Q: What does transition-state theory on ωB97M(2)//PBE0-D3(BJ) give for the gas-phase reaction Y(OMe)3 → YH(OMe)2 + HCHO (remark: not checked against measurements; the saddle lies below the separated products)?
A: The common logarithm of the unimolecular rate coefficient in the high-pressure limit (s⁻¹), 200 °C is -10.8, the common logarithm of the unimolecular rate coefficient in the high-pressure limit (s⁻¹), 300 °C is -5.6 and the common logarithm of the unimolecular rate coefficient in the high-pressure limit (s⁻¹), 400 °C is -2.0.

Q: What does transition-state theory on r2SCAN-D4//PBE0-D3(BJ) give for the gas-phase reaction ZrCl3(OiPr) → ZrHCl3 + Me2CO (remark: not checked against measurements; the saddle lies below the separated products; a structure keeps a stray imaginary mode)?
A: The common logarithm of the unimolecular rate coefficient in the high-pressure limit (s⁻¹), 400 °C is -1.5.